PBEsol run on platinum (Pt) [I4/mmm] finished: near-Fermi-level density of states (DOS, window half-width ≈ 0.2 eV) = 1.097 states/eV per atom, average Fermi velocity = 6.693 10⁵ m/s, Hill-averaged shear modulus G_H = 73.87 GPa, polycrystalline Young's modulus (Hill) = 203.8 GPa, single-crystal elastic constant C11 = 308.9 GPa, single-crystal elastic constant C12 = 292.8 GPa; vs observed: Pt (Fm-3m): shear modulus = 62 GPa; Pt (fcc, Fm-3m): Young's modulus = 170 GPa (293 K)
LDA run on L12 Ni3In, under uniaxial strain of -1.2% in the [001] direction finished: near-Fermi-level density of states (DOS, window half-width ≈ 0.2 eV) = 1.162 states/eV per atom, average Fermi velocity = 2.141 10⁵ m/s, spin polarization near the Fermi level = -39.45 %, largest local spin magnetic moment μ_spin = 0.227 Bohr magnetons
HSE06 run on infinite-layer CaCuO2, under uniaxial strain of -1% in the [100] direction finished: near-Fermi-level density of states (DOS, window half-width ≈ 0.2 eV) = 0.139 states/eV per atom, strain-induced change in total energy = 0.693 meV per atom, uniaxial tensile stress (negative in compression) = -1.929 GPa
r2SCAN+rVV10+SOC run on Ba2MgInZn2Ga4 [C222], (001) in-plane biaxial strain of -1.5%, no out-of-plane cell relaxation (remark: doubtful) finished: near-Fermi-level density of states (DOS, window half-width ≈ 0.2 eV) = 0.394 states/eV per atom
r2SCAN+SOC run on Ta4Rh [I4/m] finished: near-Fermi-level density of states (DOS, window half-width ≈ 0.2 eV) = 0.639 states/eV per atom
LDA run on VAl2 [Cmmm] finished: near-Fermi-level density of states (DOS, window half-width ≈ 0.2 eV) = 0.679 states/eV per atom
PBEsol+D3(BJ)-ATM run on ZnRh2In [Fm-3m], fixed LiRh2In cell finished: near-Fermi-level density of states (DOS, window half-width ≈ 0.2 eV) = 0.303 states/eV per atom
r2SCAN+rVV10 run on Y3AgZn3Si2 [P-62m] finished: near-Fermi-level density of states (DOS, window half-width ≈ 0.2 eV) = 0.239 states/eV per atom